Computed values

When a (001)-oriented surface of sodium thorium silver selenide Na₂ThAg₂Se₄ (space group C2/m, No. 12) (13.9 Å thick film) is calculated with vdW-DF2 (remark: doubtful: it includes the strain energy of another functional's geometry), the surface energy is 0.28 J/m2.
We ran DFT (PBEsol) on a (010)-oriented surface of Cr₅Fe₃ intermetallic (space group Cmmm, No. 65) (5.9 Å thick film) (remark: doubtful) and found that its surface energy is 3.33 J/m2.
We ran SOGGA on a (001)-oriented surface of PtCu₄ intermetallic (space group I4/m, No. 87) (7.4 Å thick film) and found that its surface energy is 2.01 J/m2.
When a (100)-oriented surface of scandium vanadium oxide Sc₂V₃O₈ (space group C2/m, No. 12) (9.9 Å thick film) is calculated with hybrid DFT (HSE06) (remark: doubtful: it includes the strain energy of another functional's geometry), the surface energy is 1.69 J/m2.
When a (110)-oriented surface of Mg₃ScNi₄ intermetallic (space group P4/mmm, No. 123) (8.7 Å thick film) is calculated with DFT (r2SCAN), the surface energy is 1.34 J/m2.
When Na₃Ba₃PBi₂(101̄0) surface (space group P6̄2m, No. 189) (21.7 Å thick film) is calculated with DFT (r2SCAN), the surface energy is 0.61 J/m2.
We ran DFT (r2SCAN) on the (111) surface of RhO2 (space group Pa-3) (8.3 Å film) and found that its surface energy is 1.58 J/m2.
We ran PET-OMAD-S (machine-learned potential) on a (111)-oriented surface of zirconium indium nitride Zr₆In₂N (space group Fm3̄m, No. 225) (10.3 Å thick film) and found that its surface energy is 1.56 J/m2.
When ordered Mg₀.₂₅Cd₀.₅Zn₀.₂₅Se(112̄0) surface (space group P3m1, No. 156) (10.5 Å thick film) is calculated with DFT (PBEsol), the surface energy is 0.32 J/m2.
When a (112̄0)-oriented surface of tantalum niobium indium carbide TaNbInC (space group P6̄m2, No. 187) (7.9 Å thick film) is calculated with DFT (PBEsol), the surface energy is 2.56 J/m2.
We ran DFT (r2SCAN) on Mo₂AsS₂(010) surface (space group P2₁/m, No. 11) (4.7 Å thick film) and found that its surface energy is 1.10 J/m2.
When a (112̄0)-oriented surface of zirconium gallium tin carbide Zr₄GaSnC₂ (space group P6̄m2, No. 187) (6.6 Å thick film) is calculated with HSE12s (remark: doubtful: it includes the strain energy of another functional's geometry), the surface energy is 2.12 J/m2.
When Zr₃SiO(100) surface (space group Cmcm, No. 63) (7.0 Å thick film) is calculated with optPBE-vdW (remark: doubtful: it includes the strain energy of another functional's geometry), the surface energy is 2.00 J/m2.
When a (001)-oriented surface of magnesium silver fluoride MgAgF₄ (space group P2₁/c, No. 14) (10.8 Å thick film) is calculated with hybrid DFT (HSE06) (remark: doubtful: it includes the strain energy of another functional's geometry), the surface energy is 0.45 J/m2.
We ran DFT (PBEsol) on a (110)-oriented surface of AgZn₂Ga intermetallic (space group P4/mmm, No. 123) (7.2 Å thick film) and found that its surface energy is 0.57 J/m2.
When a (100)-oriented surface of magnesium nickel phosphide MgNi₂P₂ (space group I4/mmm, No. 139) (9.6 Å thick film) is calculated with MACE-MPA-0 (machine-learned potential), the surface energy is 0.87 J/m2.
When molybdenum phosphide(110) surface (space group I4₁md, No. 109) (4.5 Å thick film) is calculated with PET-MAD-S 1.6 (machine-learned potential), the surface energy is 1.92 J/m2.
When a (001)-oriented surface of TiPd₄ intermetallic (space group I4/m, No. 87) (5.8 Å thick film) is calculated with DFT (PBEsol), the surface energy is 1.94 J/m2.
When a (110)-oriented surface of TiTa₄W₅ intermetallic (space group P4/mmm, No. 123) (6.8 Å thick film) is calculated with DFT (PBEsol), the surface energy is 3.09 J/m2.
We ran DFT (r2SCAN) on a (101)-oriented surface of Zr₂Ni₂Au intermetallic (space group P4/mbm, No. 127) (10.4 Å thick film) and found that its surface energy is 2.00 J/m2.
We ran DFT (PBEsol) on a (101̄0)-oriented surface of scandium zirconium nitride Sc₂ZrN₃ (space group P3̄m1, No. 164) (8.3 Å thick film) and found that its surface energy is 3.00 J/m2.
When a (110)-oriented surface of ScZrRh₂ intermetallic (space group Fm3̄m, No. 225) (11.4 Å thick film) is calculated with DFT (PBEsol), the surface energy is 1.61 J/m2.
We ran SevenNet-l3i5 (machine-learned potential) on the (110) surface of LaAuCuGa2 (space group P4/nmm) (8.7 Å film) and found that its surface energy is 0.85 J/m2.
When a (100)-oriented surface of yttrium tungsten nitride YWN₃ (space group Ama2, No. 40) (7.5 Å thick film) is calculated with r2SCAN+SOC (remark: doubtful: it includes the strain energy of another functional's geometry), the surface energy is 1.42 J/m2.